Crystal	System	Functional	Result
an isolated pair of neutral C and Rh atoms	lowest electronic state found	scalar-relativistic r²SCAN	highest occupied orbital energy (0.45 Å apart) -3.44 eV; highest occupied orbital energy (0.5 Å apart) -3.46 eV; highest occupied orbital energy (0.6 Å apart) -2.86 eV; highest occupied orbital energy (0.7 Å apart) -3.59 eV; highest occupied orbital energy (0.8 Å apart) -3.60 eV; highest occupied orbital energy (0.9 Å apart) -3.74 eV
isolated Ne⁰–La⁰ atom pair	lowest electronic state found	scalar-relativistic r²SCAN	highest occupied orbital energy (0.2 Å apart) -2.59 eV; highest occupied orbital energy (0.25 Å apart) -2.28 eV; highest occupied orbital energy (0.3 Å apart) -2.23 eV; highest occupied orbital energy (0.35 Å apart) -2.24 eV; highest occupied orbital energy (0.4 Å apart) -2.33 eV; highest occupied orbital energy (0.45 Å apart) -3.05 eV
an isolated pair of neutral F and S atoms	lowest electronic state found	scalar-relativistic r²SCAN	highest occupied orbital energy (1.4 Å apart) -5.42 eV
isolated Se⁰–Pt⁰ atom pair	lowest electronic state found	scalar-relativistic r²SCAN	highest occupied orbital energy (0.8 Å apart) -5.97 eV; highest occupied orbital energy (0.9 Å apart) -5.90 eV; highest occupied orbital energy (1 Å apart) -5.07 eV; highest occupied orbital energy (1.1 Å apart) -5.58 eV; highest occupied orbital energy (1.2 Å apart) -5.45 eV; highest occupied orbital energy (1.3 Å apart) -5.32 eV